1. gas-phase reaction ZnMe(CH2tBu) → ZnMe + CH2tBu: a collision-limit estimate on ωB97M(2)//PBE0-D3(BJ) (remark: not checked against measurements) upper-bound log10 k(p→∞) at 200 °C, with k in s⁻¹ -14.6, upper-bound log10 k(p→∞) at 300 °C, with k in s⁻¹ -8.7, upper-bound log10 k(p→∞) at 400 °C, with k in s⁻¹ -4.6
2. Hg2Rh in P4/mmm, tetragonal, r2SCAN structure: LAK + Boltzmann transport with a constant relaxation time (remark: the same calculation in r2SCAN missed its lab check on Hall coefficients for a constant mean free path; a component's sign depends on the scattering that is assumed) ordinary low-field Hall coefficient R_H for B ∥ a at 295 K (negative for electrons) -2.18 ×10⁻¹⁰ m³/C, ordinary weak-field Hall coefficient at 295 K with the field along the c axis (negative for electron-like carriers) -0.285 ×10⁻¹⁰ m³/C, direction-averaged ordinary low-field Hall coefficient R_H at 295 K (negative for electrons) -1.55 ×10⁻¹⁰ m³/C
3. H-covered InP(001)-2×2, reaction Zn(C2H5)2(g) + H* → ZnC2H5* + C2H6(g) (exchange with a surface group; the molecule's C atom bonds to the surface group's H atom, and the rest of the molecule stays on the surface) at a surface P atom, one H on each dimer, 1.39 nm² cell: transition-state theory on ωB97M-V//r²SCAN+rVV10 (remark: not checked against measurements) log10 of the number of barrier crossings per second per free site from the gas at 1 Torr, 400 °C -3.5, log10 of the number of barrier crossings per second per free site from the gas at 1 Torr, 550 °C -2.7, log10 of the number of barrier crossings per second per free site from the gas at 1 Torr, 700 °C -2.0, log10 of the rate coefficient in s⁻¹ for crossing the barrier out of the adsorbed state at 400 °C 2.9, log10 of the rate coefficient in s⁻¹ for crossing the barrier out of the adsorbed state at 550 °C 4.7, log10 of the rate coefficient in s⁻¹ for crossing the barrier out of the adsorbed state at 700 °C 5.9
4. neutral Al atom interacting with a neutral Tl atom in vacuum, lowest electronic state found, head-on collision, by centre-of-mass energy: scalar-relativistic ωB97M-V (remark: not checked against measurements) apsis of the collision at 300 eV 0.821 Å, apsis of the collision at 1000 eV 0.575 Å, apsis of the collision at 3000 eV 0.3997 Å
5. cubic diamond (carbon), Al on a lattice site (Al(C)), charge -1, no free-carrier scattering, 1e20 defects/cm³: PBEsol (partly with r²SCAN force constants) + T-matrix and Boltzmann transport (remark: the same calculation in r2SCAN missed its lab check on dopants that give free carriers) phonon thermal conductivity k_ph at room temperature for a Casimir length of 20 nm 63.2 W/m-K, phonon thermal conductivity k_ph at room temperature for a Casimir length of 100 nm 169 W/m-K, phonon thermal conductivity k_ph at room temperature for a Casimir length of 1000 nm 364 W/m-K
6. a-InGaZnO (In:Ga:Zn = 1:1:4), Zn atom (bonded to 4 O; 3.14 Å from the defect) at an O vacancy (charge +2; the missing O was bonded to 1 In, 1 Ga and 2 Zn; nearest metals Zn at 1.7 Å, Zn at 2.1 Å, Ga at 2.3 Å, In at 2.7 Å and Zn at 3.1 Å): LAK on r²SCAN geometries (remark: such values missed their lab check; a learned potential made the glass) C_Q (e²qQ/h) of ⁶⁷Zn -20.6 MHz
7. rutile-phase TiO2 with 1 substitutional Ge on the Ti sublattice per 8-formula-unit supercell, (101) film clamped to the lattice of RuO2, space group P-1, the ideal rutile cell's axes, single domain at 0 K and fixed strain: DFT-LDA (remark: the same calculation in r2SCAN+rVV10 missed its lab check; undoped rutile TiO2 comes out much too soft) large-signal out-of-plane permittivity over ±1 MV/cm 162, induced out-of-plane polarisation at a field of 1 MV/cm 14.26 μC cm⁻², out-of-plane energy storage density at 1 MV/cm 6.98 J/cm³
8. diamond cubic elemental silicon in Fd-3m, cubic, Mn at an interstitial site (Mn(i)), charge 0, spin 3/2, about C3v symmetry, nucleus: Si with 4 Si at 2.32 to 2.38 Å and 1 Mn at 2.48 Å, 2.48 Å from the atom with the most spin: HSE06 hybrid DFT (remark: the isotropic part lacks core polarization) A_iso(²⁹Si) 4.89 MHz, ²⁹Si anisotropic hyperfine parameter b (with A∥ = a + 2b) 1.27 MHz
9. the gas-phase reaction WEtCl5 → WCl5 + Et: CCSD(T)//PBE0-D3(BJ) (remark: spin-orbit coupling is treated only roughly) BDE at 298 K 93.9 kJ/mol
10. neutral Se atom interacting with a neutral In atom in vacuum, lowest electronic state found, spin-unrestricted: scalar-relativistic r²SCAN net unpaired electron count at an internuclear distance of 0.8 Å 1, net unpaired electron count at an internuclear distance of 0.9 Å 1, net unpaired electron count at an internuclear distance of 1 Å 1, net unpaired electron count at an internuclear distance of 1.1 Å 1, net unpaired electron count at an internuclear distance of 1.2 Å 1, net unpaired electron count at an internuclear distance of 1.3 Å 1
11. Ca-doped rutile TiO2 with 1 Ca replacing Ti and 2 interstitial H per 8 formula units, lowest arrangement found, stress-free, space group Cm, the ideal rutile cell's axes a ≤ b: PBEsol on r²SCAN+rVV10 geometries (remark: not checked against measurements) mean Ti Born charge Z* parallel to a 5.49 e, average Born dynamical charge of Ti along b 6.01 e, mean Born effective charge Z*_cc of Ti 6.35 e, mean Ca Born charge Z* parallel to a 2.56 e, average Born dynamical charge of Ca along b 2.71 e, mean Born effective charge Z*_cc of Ca 2.94 e
12. bare Ru(0001), C atom (bonded to H, 2 C and Hf, and to Ru of the surface) of intact adsorbed HfCp2Cl2, coverage 0.99 per nm²: PBEsol ΔSCF on r²SCAN+rVV10 geometries (remark: not checked against measurements; at best metastable, as a reacted form is lower) core-level C 1s binding-energy shift (relative to C bonded to H, 2 C and Hf in gaseous HfCp2Cl2, after adding the adsorbate-free surface's work function) -0.75 eV
13. SiH3CH2CHCH2 on the Ni/Si-terminated NiSi(010) surface (b < a < c setting): optB88-vdW//rev-vdW-DF2 (remark: the same calculation in rev-vdW-DF2 missed its lab check) adsorption energy (negative values indicate binding) -2.50 eV, E_form (ref. CH4(g), SiH4(g), H2(g)) 0.50 eV
14. Ti(CH3CH(CH3)O)4/purge/SiH4/purge sequence for thermal TiSi2 ALD on C54-TiSi2(111) with Si termination, doses: 10 Pa for 2 s then 100 Pa for 10 s, with 5 s purges: a mean-field microkinetic model on r²SCAN+rVV10//rev-vdW-DF2 (worse than guessing on published processes) (remark: this model missed its lab check; the model has no sink for the precursor's carbon, so any that stays limits growth; saturation is unsure, as dense layers rebuild the surface; no growth of TiSi2, with solid SiC favoured; that may be false, as this functional puts deposition too far uphill) net Si gain per ALD cycle at a substrate temperature of 200 °C 0.00 atoms/nm², net Ti gain per ALD cycle at a substrate temperature of 200 °C 0.00 atoms/nm², net Si gain per ALD cycle at a substrate temperature of 300 °C 0.00 atoms/nm², net Ti gain per ALD cycle at a substrate temperature of 300 °C 0.00 atoms/nm², net Si gain per ALD cycle at a substrate temperature of 400 °C 0.00 atoms/nm², net Ti gain per ALD cycle at a substrate temperature of 400 °C 0.00 atoms/nm²
15. bare W(110), Ru atom (bonded to 6 C, and to 3 W of the surface) of intact adsorbed RuCp2, coverage 0.88 per nm²: r²SCAN ΔSCF on r²SCAN+rVV10 geometries (remark: not checked against measurements; partly dissociated, with a bond stretched by over 18%; less sure for a transition metal in a compound) core-level Ru 3d5/2 binding-energy shift (relative to Ru bonded to 10 C in gaseous RuCp2, after adding the adsorbate-free surface's work function) -0.86 eV, initial-state part of the Ru 3d5/2 shift (relative to Ru bonded to 10 C in gaseous RuCp2, after adding the adsorbate-free surface's work function) 2.10 eV, final-state (screening) part of the Ru 3d5/2 shift (relative to Ru bonded to 10 C in gaseous RuCp2, after adding the adsorbate-free surface's work function) -2.96 eV
16. the gas-phase ligand exchange MoCl4 + Al(N(CH3)2)3 → Mo(N(CH3)2)Cl3 + Al(N(CH3)2)2Cl: ωB97X-D3(BJ) length of the first reactant's molybdenum–chlorine bond undergoing reaction 2.22 Å, Mo-Cl Mayer BO (reacting bond, reactant 1) 1.12, net charge on the Mo atom in reactant 1 by Hirshfeld partitioning 0.61 e, internuclear distance of the reacting Al–N bond in the second reactant 1.78 Å, Mayer bond order of the reacting Al-N bond in the second reactant 1.11, charge on the aluminum centre in the second reactant by Hirshfeld partitioning 0.58 e
17. LuOs2Si2 in I4/mmm, (111) top surface, current along [1-10], single crystal with fully diffuse surfaces: r²SCAN + a Boltzmann size-effect model (remark: not checked against measurements; its bulk resistivity comes from a calculation that missed its lab check) ρ(295 K) of a square wire, w = h = 5 nm 39.7 μΩ·cm, ρ(295 K) of a square wire, w = h = 10 nm 30.7 μΩ·cm, ρ(295 K) of a square wire, w = h = 20 nm 26.0 μΩ·cm
18. SiO2 (amorphous, dried, strained and exposed Si, free OH: 1.4/nm²), Hf atom (bonded to 3 N and 5 C, and to O of the surface) of intact adsorbed HfCp(NMe2)3, coverage 0.69 per nm²: PBEsol ΔSCF on r²SCAN+rVV10 geometries (remark: its lab check passed, but had no case like this; one small patch, and a learned potential made the glass; the surface is metastable, as it has a lower form; partly dissociated, with a bond stretched by over 18%; its calibration, in a metal, may not carry over; less sure for a transition metal in a compound) Hf 4f7/2 XPS peak position on a binding-energy scale zeroed at the adsorbate-free surface's vacuum level and calibrated with one measured line 22.07 eV
19. bare monoclinic ZrO2(-111), surface Zr atom (bonded to 6 O, and to F of the adsorbate; 1.2 Å below the adsorbate-free surface's top heavy atom) beside reacted F2 (split into 2 × F (on Zr)), coverage 0.75 per nm²: r²SCAN ΔSCF on r²SCAN+rVV10 geometries (remark: its lab check passed, but had no case like this; its calibration, in a metal, may not carry over; other products may be lower; less sure for a transition metal in a compound) Zr 3d5/2 XPS peak position on a binding-energy scale zeroed at the adsorbate-free surface's vacuum level and calibrated with one measured line 187.11 eV
20. bulk MgF2 in P42/mnm, etch reaction MgF2(s) + DME(g) → MgF2(DME)(g) (DME = 1,2-dimethoxyethane): rev-vdW-DF2//r²SCAN+rVV10 (remark: only r2SCAN+rVV10 has a lab check's verdict) ΔE_overall per atom removed 2.23 eV
21. diamond-cubic germanium, F-As pair (F(i)–As(Ge)), at the measured lattice, charge 0, atom: F with 4 Ge at 2.02 to 2.52 Å, part of the defect: r²SCAN ΔSCF (remark: such values missed their lab check, which had only other elements; one k-point can split like atoms by about 0.3 eV) F 1s BE shift referenced to the F_i defect with charge -1 0.99 eV, initial-state component of the F 1s XPS chemical shift, referenced to the fluorine interstitial in the -1 charge state 0.88 eV, core-hole screening contribution to the F 1s binding-energy shift with respect to the fluorine interstitial with charge -1 0.11 eV
22. low-density a-InGaZnO4 model with ρ = 5.24 g·cm⁻³, O atom (bonded to 1 In, 1 Ga and 1 Zn at 1.85 to 2.12 Å), defect-free, quenched sample 5: r2SCAN meta-GGA (remark: such values missed their lab check; a learned potential made the glass) ¹⁷O QCC (C_Q) 5.49 MHz, quadrupole asymmetry parameter η 0.30
23. a-InGaZnO (In:Ga:Zn = 5:1:6), O atom (bonded to 1 In and 3 Zn; 2.61 Å from the defect) at an O vacancy (charge +2; the missing O was bonded to 2 In and 1 Zn; nearest metals Zn at 2.1 Å, In at 2.4 Å, In at 2.4 Å, Zn at 3.0 Å and In at 3.3 Å): HSE06 on r²SCAN geometries (remark: such values missed their lab check; a learned potential made the glass; includes a lasting rearrangement of the glass) ¹⁷O QCC (C_Q) 4.90 MHz
24. zinc-blende aluminium arsenide, O incorporated on the As sublattice (O(As)), charge +1, O relaxed off the site, no free-carrier scattering, 1e20 defects/cm³: PBEsol (partly with r²SCAN force constants) + T-matrix and Boltzmann transport (remark: the same calculation in r2SCAN missed its lab check on dopants that give free carriers; the defect's scattering is probably a little low) average phonon-defect relaxation rate 1/τ at 0.5 THz, force-constant change only 0.046 ns⁻¹, average phonon-defect relaxation rate 1/τ at 1 THz, force-constant change only 1.0 ns⁻¹, average phonon-defect relaxation rate 1/τ at 1.5 THz, force-constant change only 9.9 ns⁻¹, average phonon-defect relaxation rate 1/τ at 2 THz, force-constant change only 65 ns⁻¹, average phonon-defect relaxation rate 1/τ at 3 THz, force-constant change only 100 ns⁻¹, average phonon-defect relaxation rate 1/τ at 4 THz, force-constant change only 120 ns⁻¹
25. a-InGaZnO (In:Ga:Zn = 4:1:1), O atom (bonded to 3 In and 1 Zn; to 2 In and 1 Zn without the defect; 3.82 Å from the defect) at an O vacancy holding one H (charge -1; as H on metal; the missing O was bonded to 3 In and 1 Zn; nearest metals Zn at 1.6 Å, In at 2.1 Å, In at 2.2 Å, In at 3.6 Å and In at 3.7 Å): LAK on r²SCAN geometries (remark: such values missed their lab check; a learned potential made the glass; it may ionize in a larger cell; metals trap two of the electrons, and in HSE06 such forms are almost never as stable as charge +1; includes a lasting rearrangement of the glass) ¹⁷O QCC (C_Q) -2.04 MHz
26. Y:HfO2 (polar Pca2_1, 12.5% cation substitution, dopants clustered on adjacent sites, compensating vacancies on 3.12% of O sites), stress-free, Hf28Y4O62 cell, single domain, axis 1 the long one and 3 along the polarization as counted from fluorite: DFT (PBEsol) (remark: not checked against measurements) C44 72 GPa, C55 58 GPa, C66 97 GPa
27. H_i defect in amorphous In-Ga-Zn oxide, cation ratio In:Ga:Zn = 1:1:2, charge +1, as a hydroxyl whose O is bonded to Ga at 1.90 Å, In at 2.31 Å, with the next O 1.82 Å from H: r2SCAN meta-GGA (remark: a learned potential made the glass; this method's wavenumbers just missed their lab check) ω(O-H), harmonic stretch 3292 1/cm, O-H bond length 0.989 Å, Q_B(H) 0.62 e
28. R3m InGaZnO4 with 25% of the In atoms replaced by Sn (3.1×10²¹ cm⁻³), crystal with Ga and Zn in separate layers, periodic array of neutral dopants, at the undoped r2SCAN lattice, no spin-orbit coupling: r2SCAN meta-GGA (remark: not checked against measurements) calculated E_g (undoped host) 1.748 eV
29. MFM capacitor at 0 V (ferroelectric: tetragonal P4mm BaTiO3 (001), both electrodes: Fe (001)), 17 cation planes thick, ending in TiO2, bcc Fe strained to fit the film, abrupt single-domain model: HSE06 band edges on the r²SCAN+rVV10 line-up (remark: this method missed its lab check; carriers spilled into the film in r2SCAN+rVV10, so barriers and fields reflect a pinned band edge, not the interface) electron Schottky barrier height with polarization pointing away from the interface 0.46 eV, φ_Bn at the interface where P points from the film into the electrode 0.20 eV, p-type SBH (polarization away from the interface) 2.87 eV, hole barrier Φ_h at the interface with positive bound polarization charge 3.12 eV
30. amorphous In-Zn-O with In:Zn = 5:1, In atom (bonded to 5 O; 2.68 Å from the defect) at interstitial H (charge -1; as H on metal; nearest metals In at 1.8 Å, In at 2.6 Å, In at 2.7 Å, In at 3.0 Å and In at 3.1 Å): r2SCAN meta-GGA (remark: not checked against measurements; a learned potential made the glass; usually not the lowest form at this charge; without the cell's charged background, about 0.2 eV higher per unit of positive charge; with the core hole its sign may differ) initial-state contribution to the In 1s binding energy shift from the average over In atoms in the defect-free film 0.37 eV, defect-induced initial-state shift in the In 1s binding energy of the same atom -0.15 eV
31. SiGe (space group F-43m) doped with 2.2×10²⁰ cm⁻³ B occupying 0.926% of the Ge sublattice, ordered alloy, periodic array of neutral dopants, at the undoped r2SCAN lattice, no spin-orbit coupling: LAK on r²SCAN geometries (remark: not checked against measurements) free-hole count per dopant 1
32. antipolar o-Hf0.5Zr0.5O2 (210) film (Pbca, freestanding, 5 cation layers thick), indexed on a 10.0 × 5.2 × 5.1 Å cell, Hf and Zr in alternate planes, bare: PBEsol on r²SCAN+rVV10 geometries (remark: not checked against measurements) surface energy γ (mean of both faces) 1.69 J/m², energy with respect to the bulk monoclinic (P21/c) phase 815.5 meV per cation, E(parent bulk) − E(monoclinic P21/c bulk) 41.1 meV per cation, magnitude of the vacuum-level offset between the two faces 0.20 eV